First-principles data

At the HSE06 level, F on O's site in amorphous InGaZnO4 (at an O site originally bonded to In at 2.06 Å, Zn at 2.16 Å, In at 2.21 Å, In at 2.24 Å, Fermi level at the conduction band minimum, against ½F2 and ½O2) (remark: a learned potential made the glass; not checked against measurements; one site in one model; includes a lasting rearrangement of the glass) shows a defect formation energy, q = -1 of 1.77 eV. According to r2SCAN+rVV10//rev-vdW-DF2, CH₃C(O)CHCHCHCHCH* on Mo(110) (remark: the same calculation in rev-vdW-DF2 missed its lab check) has a ΔE_form with CH₄, H₂O and H₂ gases as the energy reference of 4.38 eV. According to rev-vdW-DF2, atomic Al adsorbed on Al-terminated θ-CuAl2(001) precovered with 2.7 dmap per nm² (1.83 nm² cell, dmap: 1-dimethylamino-2-propoxide) (remark: this method missed its lab check on clean surfaces; the surface itself rearranges; the search may have missed a lower arrangement of the layer) has a formation energy against Al(s) of 0.30 eV. According to rev-vdW-DF2, CH₂CC on the Ni/Si-terminated (111) surface of NiSi (remark: this method missed its lab check) has a formation energy (reference species: CH₄(g), H₂(g)) of 3.76 eV. At the rev-vdW-DF2 level, atomic H on the Si-terminated MoSi₂(112) surface (tetragonal phase) (remark: this method missed its lab check) shows a H₂(g)-referenced formation energy of -0.52 eV. According to rev-vdW-DF2, PF on the Al/Ir-terminated (110) surface of IrAl (remark: this method missed its lab check; an adsorbate has partly split) has a ΔE_form with HF, PH₃ and H₂ gases as the energy reference of -2.05 eV. According to optB88-vdW//rev-vdW-DF2, RuHCl(CO)3 adsorbed on Ru(0001) (remark: the same calculation in rev-vdW-DF2 missed its lab check; a ligand is bound by another atom than usual; some starts fell apart, so it may be short-lived) has an energy of formation from Ru(s), CH₄(g), H₂O(g), HCl(g) and H₂(g) of 1.82 eV. According to rev-vdW-DF2, CH2CN adsorbed on Si-terminated TaSi2(10-12) (remark: this method missed its lab check) has a ΔE_form with CH₄, NH₃ and H₂ gases as the energy reference of 2.36 eV. According to r2SCAN, interstitial Cl in amorphous Ga-Zn-O with an Ga/Zn atomic ratio of 5/1 (site where it sits as a chloride ion in charge state -1, Cl bonded to Ga at 2.42 Å and Zn at 2.52 Å, E_F at the CBM, relative to ½Cl₂) (remark: a learned potential made the glass; not checked against measurements; one site in one model) has a defect formation energy, q = -1 of -1.05 eV. According to optB88-vdW//rev-vdW-DF2, SiHI₂ adsorbed on δ-Ni₂Si(100) (b < a < c setting) with Ni termination (remark: the same calculation in rev-vdW-DF2 missed its lab check; some starts fell apart, so it may be short-lived) has a ΔE_form with HI, SiH₄ and H₂ gases as the energy reference of -3.83 eV. At the r2SCAN+rVV10//rev-vdW-DF2 level, N(CH3)2 adsorbed on Al/Ni-terminated NiAl(110) (remark: the same calculation in rev-vdW-DF2 missed its lab check) shows a ΔE_form with CH₄, NH₃ and H₂ gases as the energy reference of 1.70 eV. According to HSE06, vacant O site near the junction of Si₂N₂O with the (001) surface of Si (d = 1.8 Å into a-Si₂N₂O from interface 2, 2 Si nearest neighbors, E_F − E_V(Si) = 0, O₂-molecule chemical potential) (remark: one site in one model; a lower state of another sort isn't counted; not checked against measurements) has a formation energy (q = +1) of 4.98 eV. According to r2SCAN, interstitial N₂ in a-InGaZnO with In:Ga:Zn = 2:1:1 (void-adjacent site where it sits as molecular N₂ in charge state 0, neither N bonded to a metal, E_F at the CBM, relative to N₂ gas) (remark: a learned potential made the glass; not checked against measurements; without dispersion; one site in one model) has a defect formation energy, q = 0 of 1.20 eV. At the DD-PBE0 level, one N atom replacing one O atom in amorphous In-Ga-Zn oxide (In:Ga:Zn atomic ratio 1:1:4) (original site bonds O–Ga 1.83 Å, O–Zn 1.98 Å, O–In 2.05 Å, E_F = E_CBM, chemical potentials from ½N₂ and ½O₂) (remark: a learned potential made the glass; not checked against measurements, and a related check on crystals missed; one site in one model) shows a defect formation energy, q = +1 of 5.79 eV and a defect formation energy, q = -1 of 3.99 eV. At the rev-vdW-DF2 level, Al(iPr-amd) adsorbed on Co(0001) (iPr-amd: N,N'-diisopropylacetamidinate) (remark: this method missed its lab check) shows a ΔE_f [Al(s), CH₄(g), NH₃(g), H₂(g) reference] of 3.95 eV. At the r2SCAN+rVV10//rev-vdW-DF2 level, MoO₂(NH₂)Br* on the Mo/N-terminated β-Mo₂N(001) surface (remark: the same calculation in rev-vdW-DF2 missed its lab check) shows an energy of formation from Mo(s), HBr(g), NH₃(g), H₂O(g) and H₂(g) of -5.95 eV.